Calculated properties

compound & space group & case & theory & remark & result \\
\hline
O vacancy with Mg in place of Hf beside it near the interface of monoclinic HfO2(001) on amorphous SiO2 & - & 0.2 Å into the monoclinic HfO2 from interface 1 & r²SCAN & one site in one model; a metastable level in HSE06; the defect moves or rebonds away from this site; a nearby site is lower; a lower state of another sort isn't counted; involves a charge at which the stack's own anions bond to each other; the same calculation in HSE06 missed its lab check & (+2/+1) charge transition level above the VBM of monoclinic HfO$_{2}$ 2.22 eV \\
argutite (GeO$_{2}$) & - & silver substitutional on germanium (AgGe), net spin 0 μB at charge +1 and 1 μB at charge 0, in a metastable form at charge +1 & HISS & such values missed their lab check & energy released on relaxing charge state +1 from the equilibrium geometry of charge state 0 to its own 0.96 eV; S$_{HR}$ in charge state +1, from the geometry of charge state 0 13; accepting-mode phonon energy ħΩ for charge state +1, along the +1/0 configuration coordinate 65 meV; energy released on relaxing charge state 0 from the equilibrium geometry of charge state +1 to its own 1.05 eV; S$_{HR}$ in charge state 0, from the geometry of charge state +1 14; accepting-mode phonon energy ħΩ for charge state 0, along the +1/0 configuration coordinate 67 meV \\
amorphous indium gallium zinc oxide with an atomic ratio of In:Ga:Zn = 1:2:1 & - & O atom (bonded to 2 In and 1 Ga; 2.54 Å from the defect) at an O vacancy with one H 2.4 Å away (charge -1; as H on metal; the missing O was bonded to 3 Ga; the metals nearest to the vacant site are Ga at 1.4 Å, Zn at 2.0 Å, Ga at 2.3 Å, Zn at 3.0 Å and Ga at 3.2 Å) & r²SCAN & not checked against measurements; a learned potential made the glass; metals trap two of the electrons, and in HSE06 such forms are almost never as stable as charge +1; without the cell's charged background, about 0.2 eV higher per unit of positive charge; with the core hole its sign may differ & initial-state O 1s core-level binding energy shift relative to the O average in the defect-free film -0.13 eV; initial-state chemical shift of the O 1s XPS binding energy from the same atom's defect-free value 0.12 eV \\
ZrSiO4 & I41/amd & F on O's site next to N on O's site, in its lowest form at each charge & DD-r2SCAN & the supercell may bias an open shell's anisotropy; not checked against measurements & lowest principal value of the force dipole tensor at defect charge q = +1, Fermi level at the top of the valence band (positive when it dilates the crystal) -0.2 eV; elastic dipole tensor, middle principal component, q = +1, E$_{F}$ at VBM, positive if the defect expands the lattice 6.0 eV; largest eigenvalue of the defect force-dipole tensor at charge +1, with the Fermi level at the valence band edge (positive when the defect expands the lattice) 11.4 eV \\